Compound; Space group; System; Method; Remark; Result
tetragonal MnNi2; P4/mmm; -; DFT (r2SCAN); -; "maximum atomic magnetic moment μ_max 3.57 Bohr magnetons; volume magnetization μ_0M 0.99 T; unsigned degree of spin polarisation at E_F 25 %; energy advantage of parallel spin alignment over the best alternative arrangement -60 meV per magnetic atom"
triclinic Mg7TiV8O16; P-1; -; hybrid DFT (HSE06); -; magnetization M 0.00 μB per atom
trigonal MgSb4Te7; P-3m1; -; r2SCAN+rVV10; -; formation energy from the elements -0.27 eV/atom
monoclinic Pd5B(-221) surface; P2_1/c; -; RPBE; on (−221), next to Pd; "RPBE energy barrier for dissociative chemisorption of O2(g) 0.25 eV; RPBE energy barrier for O2 dissociation from the molecularly adsorbed state 0.58 eV; DFT-RPBE transition state energy for dissociative chemisorption of O2 0.25 eV; RPBE dissociative adsorption energy of O2 (adjacent fragments) -1.13 eV"
Ti2Sn3O10; Cmm2; -; derived from HSE06, and from the study of self-trapping (r2SCAN, with the carrier's self-interaction removed), with any spin-orbit correction; -; theoretical energy gap, corrected for any spin-orbit coupling, minus the depth of the self-trapped electron state below the CBM 2.52 eV
triclinic Sr13Ir2; P-1; -; DFT (r2SCAN); -; "D_calc 3.45 g/cm^3; energy relative to competing phases 11 meV atom⁻¹; cohesive energy of the solid 2.64 eV/atom; DOS at E_F 0.73 per eV per atom"
rhombohedral Ti2In2N; R-3m; Ne_i center; DFT (r2SCAN); -; "binding energy of a single interstitial Ne atom -3.76 eV; volume change on inserting one Ne atom 16.1 Å^3; difference in total cell magnetic moment (with minus without one interstitial Ne atom) 0.00 Bohr magnetons"
TlGeF3; P1; -; hybrid DFT (HSE06); -; theoretical minimum direct energy gap 4.31 eV